Calculated properties

With DFT-r2SCAN, we obtain for Co6Zn3SiGe2 (space group Cmmm) a mean Ge–neighbor distance (8 nearest neighbors) of 2.393 Å. With DFT-r2SCAN, we obtain for ordered LaNi4Si0.5Ge0.5 (space group Immm) a mean Ge–neighbor distance (8 nearest neighbors) of 2.452 Å.